Computed values

Task: estimate the DFT (r2SCAN) result for a Si dangling bond (backed by three O) near the interface of SiO2 on Si(001) (model 3) (3.6 Å into the amorphous SiO2 from interface 2, total charge 0, reaction: Si• + HCl → Si-Cl + H) (remark: one path at one site in one model; the released atom ends up bonded, not free; not checked against measurements).
Answer: forward barrier 0.40 eV

Q: What does hybrid DFT (HSE06) give for O-vacancy defect near the interface of an amorphous HfO<sub>2</sub> film on amorphous InGaZn<sub>4</sub>O<sub>7</sub> (2.0 Å into the amorphous InGaZn4O7 from interface 2, total charge +2, reaction: H in the O vacancy + H on a nearby anion → the vacancy + H2) (remark: one path at one site in one model; the H2 is bound to the site; not checked against measurements)?
A: The forward barrier is 1.80 eV, the reverse barrier is 0.72 eV and the reaction energy (final less initial state) is 1.07 eV.

Task: estimate the hybrid DFT (HSE06) result for a near-interface Si dangling bond backed by three O, SiO<sub>2</sub> on Si<sub>0.5</sub>Ge<sub>0.5</sub>(001) strained to Si (3.6 Å into the amorphous SiO2 from interface 2, total charge 0, reaction: Si• + H2 → Si-H + H) (remark: one path at one site in one model; this method missed its lab check).
Answer: forward barrier 0.46 eV, reverse barrier 0.16 eV and reaction energy (final less initial state) 0.31 eV

Task: estimate the r2SCAN+rVV10 result for an O vacancy near the interface of HfO<sub>2</sub>/SiO<sub>2</sub> on the Si(001) substrate (0.7 Å into the amorphous SiO2 from interface 1, the upper (001) face of Si against SiO2, total charge 0, reaction: Si-Si + HF → Si-F + H-Si) (remark: one path at one site in one model; an end point may not be fully relaxed; the reactants have a lower arrangement; not checked against measurements).
Answer: forward barrier 1.09 eV and reaction energy (final less initial state) -1.68 eV

Q: What does HISS give for regular In-O bond near the a-Al<sub>2</sub>O<sub>3</sub>/a-InGaZnO<sub>4</sub> interface (3.3 Å into the amorphous InGaZnO4 from interface 2, total charge 0, reaction: In-O + H2 → In-H + H-O) (remark: one path at one site in one model; may include a change elsewhere in the stack; not checked against measurements)?
A: The forward barrier is 1.05 eV.

Q: What does HISS give for V_O near the orthorhombic Hf<sub>0.5</sub>Zr<sub>0.5</sub>O<sub>2</sub>(100)/amorphous SiO<sub>2</sub> interface (3.0 Å into the orthorhombic Hf0.5Zr0.5O2 from interface 1, total charge +1, reaction: H in the O vacancy → the vacancy + H on a nearby anion) (remark: one path at one site in one model; not checked against measurements)?
A: The forward barrier is 3.10 eV, the reverse barrier is 1.23 eV and the reaction energy (final less initial state) is 1.87 eV.

Q: What does r2SCAN+rVV10 give for DB_Si (Ge2Si back-bond configuration) near the Si<sub>0.75</sub>Ge<sub>0.25</sub>(001)/SiO<sub>2</sub>/HfO<sub>2</sub> interface (Si<sub>0.75</sub>Ge<sub>0.25</sub> at the in-plane lattice constant of Si) (0.6 Å into the Si0.75Ge0.25 from interface 4, the lower (001) face of Si0.75Ge0.25 against SiO2, total charge 0, reaction: Si• + NH3 → Si-NH2 + H) (remark: one path at one site in one model; the bonds that change differ from those named; the released atom ends up bonded, not free; not checked against measurements)?
A: The forward barrier is 1.24 eV, the reverse barrier is 0.43 eV and the reaction energy (final less initial state) is 0.81 eV.

Task: estimate the r2SCAN+rVV10 result for V_O near the interface of amorphous HfO<sub>2</sub> deposited on monolayer MoS<sub>2</sub> (6.1 Å into the amorphous HfO2 from interface 1, total charge +1, reaction: H in the O vacancy → the vacancy + H on a nearby anion) (remark: one path at one site in one model; not checked against measurements).
Answer: forward barrier 2.76 eV

Q: What does hybrid DFT (HSE06) give for a vacant N site near the interface of Si<sub>3</sub>N<sub>4</sub> on both polar faces of GaN (1.5 Å into the amorphous Si3N4 from interface 1, the Ga face, (0001), of GaN against Si3N4, total charge +2, reaction: H in the N vacancy → the vacancy + H on a nearby anion) (remark: one path at one site in one model; not checked against measurements)?
A: The forward barrier is 1.51 eV, the reverse barrier is 2.31 eV and the reaction energy (final less initial state) is -0.80 eV.

Q: What does DFT (r2SCAN) give for the oxygen vacancy (V_O) close to the interface of gallium-terminated GaAs(001) with Al<sub>2</sub>O<sub>3</sub> (2.5 Å into the amorphous Al2O3 from interface 1, the upper cation-terminated (001) face of GaAs against Al2O3, total charge +1, reaction: H in the O vacancy → the vacancy + H on a nearby anion) (remark: one path at one site in one model; may include a change elsewhere in the stack; not checked against measurements)?
A: The forward barrier is 1.99 eV, the reverse barrier is 0.11 eV and the reaction energy (final less initial state) is 1.88 eV.

Q: What does RPBE give for regular Al-O bond near the a-ZrO<sub>2</sub>/a-Al<sub>2</sub>O<sub>3</sub> interface (1.0 Å into the amorphous Al2O3 from interface 1, total charge 0, reaction: Al-O + H2 → Al-H + H-O) (remark: one path at one site in one model; not checked against measurements)?
A: The forward barrier is 0.48 eV, the reverse barrier is 0.31 eV and the reaction energy (final less initial state) is 0.17 eV.

Task: estimate the HISS result for an O vacancy near the interface of Hf<sub>0.5</sub>Zr<sub>0.5</sub>O<sub>2</sub>/SiO<sub>2</sub> on the Si(001) substrate (0.1 Å into the amorphous Hf0.5Zr0.5O2 from interface 2, the first interface of SiO2 with Hf0.5Zr0.5O2, total charge 0, reaction: the O vacancy + H2 → 2 H on its cations) (remark: one path at one site in one model; an end point may not be fully relaxed; not checked against measurements).
Answer: forward barrier 0.27 eV, reverse barrier 2.27 eV and reaction energy (final less initial state) -2.00 eV

Q: What does DFT (r2SCAN) give for O-vacancy defect near the interface of an amorphous Al<sub>2</sub>O<sub>3</sub> film on amorphous InGaZn<sub>4</sub>O<sub>7</sub> (0.2 Å into the amorphous InGaZn4O7 from interface 2, total charge +2, reaction: H in the O vacancy + H on a nearby anion → the vacancy + H2) (remark: one path at one site in one model; not checked against measurements)?
A: The forward barrier is 0.73 eV, the reverse barrier is 0.87 eV and the reaction energy (final less initial state) is -0.14 eV.

Q: What does HISS give for O-vacancy defect near the interface of an amorphous La<sub>2</sub>O<sub>3</sub> film on amorphous SiO<sub>2</sub> (2.4 Å into the amorphous La2O3 from interface 1, total charge +1, reaction: H in the O vacancy → the vacancy + H on a nearby anion) (remark: one path at one site in one model; may include a change elsewhere in the stack; not checked against measurements)?
A: The forward barrier is 2.71 eV, the reverse barrier is 1.03 eV and the reaction energy (final less initial state) is 1.68 eV.

Task: estimate the r2SCAN+rVV10 result for a near-interface Si dangling bond with two C and one N back-bonds at nitrided SiO<sub>2</sub> on 4H-SiC(11-20) (0.6 Å into the 4H-SiC from interface 1, total charge 0, reaction: Si• + NH3 → Si-NH2 + H) (remark: one path at one site in one model; the bonds that change differ from those named; not checked against measurements).
Answer: forward barrier 1.21 eV, reverse barrier 0.24 eV and reaction energy (final less initial state) 0.98 eV

Task: estimate the HISS result for an N dangling bond bonded to two Si, close to the interface of Si<sub>4</sub>O<sub>5</sub>N<sub>2</sub> on (001) Si (4.6 Å into the amorphous Si4O5N2 from interface 2, total charge 0, reaction: N-H + H′2 → N-H′ + HH′) (remark: one path at one site in one model; the reactants have a lower arrangement; not checked against measurements).
Answer: forward barrier 3.39 eV and reaction energy (final less initial state) 0.00 eV

Q: What does LC-ωPBE give for an In dangling bond (backed by two As and two O) near the interface of Al2O3 on In-terminated InAs(001) (1.0 Å into the InAs from interface 1, the upper cation-terminated (001) face of InAs against Al2O3, total charge 0, reaction: In• + H2 → In-H + H) (remark: one path at one site in one model; the released atom ends up bonded, not free; may include a change elsewhere in the stack; a carrier stays in the bands, so the reacting atoms have another charge; not checked against measurements)?
A: The forward barrier is 1.54 eV, the reverse barrier is 1.38 eV and the reaction energy (final less initial state) is 0.16 eV.

Task: estimate the RPBE result for an O vacancy near the interface of amorphous HfO2 on amorphous In2O3 (0.6 Å into the amorphous In2O3 from interface 1, total charge 0, reaction: the O vacancy + H2 → 2 H on its cations) (remark: one path at one site in one model; not checked against measurements).
Answer: forward barrier 1.21 eV, reverse barrier 0.73 eV and reaction energy (final less initial state) 0.47 eV

Task: estimate the hybrid DFT (HSE06) result for a regular Si-O bond near the interface of Al2O3 on Si(001) (0.0 Å into the Si from interface 1, the upper (001) face of Si against Al2O3, total charge 0, reaction: Si-O + H2 → Si-H + H-O) (remark: one path at one site in one model; not checked against measurements).
Answer: forward barrier 2.38 eV, reverse barrier 0.63 eV and reaction energy (final less initial state) 1.75 eV

Task: estimate the hybrid DFT (HSE06) result for O-vacancy defect near the interface of an amorphous HfO<sub>2</sub> film on amorphous InGa<sub>3</sub>Zn<sub>2</sub>O<sub>8</sub> (0.9 Å into the amorphous HfO2 from interface 2, total charge +1, reaction: H in the O vacancy → the vacancy + H on a nearby anion) (remark: one path at one site in one model; not checked against measurements).
Answer: forward barrier 1.63 eV

Task: estimate the hybrid DFT (HSE06) result for an N dangling bond (backed by three Ga) near the interface of SiO2 on GaN(1-100) (0.7 Å into the GaN from interface 2, total charge 0, reaction: N• + H2 → N-H + H) (remark: one path at one site in one model; not checked against measurements).
Answer: forward barrier 0.22 eV, reverse barrier 0.68 eV and reaction energy (final less initial state) -0.46 eV

Q: What does DFT (r2SCAN) give for an As DB [one Al, one Ga, one In back-bonded] near the Al<sub>2</sub>O<sub>3</sub>/As-terminated In<sub>0.5</sub>Ga<sub>0.5</sub>As(001) interface (1.1 Å into the In0.5Ga0.5As from interface 1, the upper As-terminated (001) face of In0.5Ga0.5As against Al2O3, total charge +1, reaction: As-H + H on an anion → bare As + H2) (remark: one path at one site in one model; the bonds that change differ from those named; not checked against measurements)?
A: The forward barrier is 0.92 eV, the reverse barrier is 0.75 eV and the reaction energy (final less initial state) is 0.17 eV.

Q: What does HISS give for a regular O atom near the interface of amorphous SiO2 on amorphous InGaZnO4 (model 2) (1.8 Å into the amorphous SiO2 from interface 2, total charge +1, reaction: O-H → H on another O, sought towards the channel's middle) (remark: one path at one site in one model; not checked against measurements)?
A: The forward barrier is 0.86 eV, the reverse barrier is 0.02 eV and the reaction energy (final less initial state) is 0.83 eV.

Task: estimate the RPBE result for the •Si≡Si3 defect near the HfO<sub>2</sub>/Si(001) interface (0.7 Å into the Si from interface 2, the lower (001) face of Si against HfO2, total charge 0, reaction: Si• + NH3 → Si-NH2 + H) (remark: one path at one site in one model; the released atom ends up bonded, not free; more than one step, with one saddle converged; not checked against measurements).
Answer: forward barrier 1.06 eV and reverse barrier 1.15 eV

Q: What does hybrid DFT (HSE06) give for O-vacancy defect near the interface of an amorphous Al<sub>2</sub>O<sub>3</sub> film on amorphous In<sub>3</sub>GaZn<sub>2</sub>O<sub>8</sub> (1.3 Å into the amorphous In3GaZn2O8 from interface 1, total charge 0, reaction: the O vacancy + H2 → 2 H on its cations) (remark: one path at one site in one model; an end point may not be fully relaxed; not checked against measurements)?
A: The forward barrier is 0.62 eV, the reverse barrier is 1.42 eV and the reaction energy (final less initial state) is -0.80 eV.

Task: estimate the HISS result for Ge DB with Ge_2O backbonding near the Al<sub>2</sub>O<sub>3</sub>/Ge(001) interface (0.3 Å into the Ge from interface 2, the lower (001) face of Ge against Al2O3, total charge +1, reaction: Ge-H → bare Ge + H in a nearby bond) (remark: one path at one site in one model; a route with other bond changes is lower; a carrier stays in the bands, so the reacting atoms have another charge; not checked against measurements).
Answer: forward barrier 2.18 eV and reverse barrier 0.45 eV

Q: What does HISS give for a regular Ge-Ge bond near the interface of nitrided GeO2 on Ge(001) (1.1 Å into the Ge from interface 2, total charge 0, reaction: Ge-Ge + H2 → Ge-H + H-Ge) (remark: one path at one site in one model; not checked against measurements)?
A: The forward barrier is 2.91 eV, the reverse barrier is 2.19 eV and the reaction energy (final less initial state) is 0.72 eV.

Q: What does hybrid DFT (HSE06) give for an O vacancy near the interface of amorphous La2O3 on amorphous HfO2 (0.5 Å into the amorphous La2O3 from interface 1, total charge +1, reaction: H in the O vacancy → the vacancy + H on a nearby anion) (remark: one path at one site in one model; not checked against measurements)?
A: The forward barrier is 3.09 eV, the reverse barrier is 0.48 eV and the reaction energy (final less initial state) is 2.61 eV.

Q: What does DFT (r2SCAN) give for a Si dangling bond (backed by two Si and one Ge, a model of the Pb1 centre) near the interface of SiO<sub>2</sub>/Si<sub>0.75</sub>Ge<sub>0.25</sub>(001) interface with the Si<sub>0.75</sub>Ge<sub>0.25</sub> strained to Si (1.0 Å into the Si0.75Ge0.25 from interface 1, total charge 0, reaction: Si-H → bare Si + H in a nearby bond) (remark: one path at one site in one model; the same calculation in HSE06 missed its lab check)?
A: The forward barrier is 2.59 eV, the reverse barrier is 0.62 eV and the reaction energy (final less initial state) is 1.98 eV.

Task: estimate the hybrid DFT (HSE06) result for a Si dangling bond (backed by three Si, a centre of the Pb family) near the interface of Si<sub>2</sub>N<sub>2</sub>O layer on Si(001) (0.8 Å into the Si from interface 1, total charge -1, reaction: Si-H + H in a bond of the channel → bare Si + H2) (remark: one path at one site in one model; the bonds that change differ from those named; this method missed its lab check).
Answer: forward barrier 1.09 eV, reverse barrier 0.33 eV and reaction energy (final less initial state) 0.76 eV

Q: What does HISS give for near-interfacial oxygen vacancy in the Al<sub>2</sub>O<sub>3</sub>/Al<sub>0.25</sub>Ga<sub>0.75</sub>N(0001) system (2.7 Å into the amorphous Al2O3 from interface 1, the Ga face, (0001), of Al0.25Ga0.75N against Al2O3, total charge +1, reaction: H in the O vacancy → the vacancy + H on a nearby anion) (remark: one path at one site in one model; not checked against measurements)?
A: The forward barrier is 2.59 eV, the reverse barrier is 0.33 eV and the reaction energy (final less initial state) is 2.26 eV.

Task: estimate the r2SCAN+rVV10 result for an In dangling bond (backed by two As and one O) near the interface of HfO2 on In-terminated InAs(001) (0.3 Å into the InAs from interface 1, the upper cation-terminated (001) face of InAs against HfO2, total charge 0, reaction: In• + H2 → In-H + H) (remark: one path at one site in one model; the released atom ends up bonded, not free; an end point may not be fully relaxed; not checked against measurements).
Answer: forward barrier 1.28 eV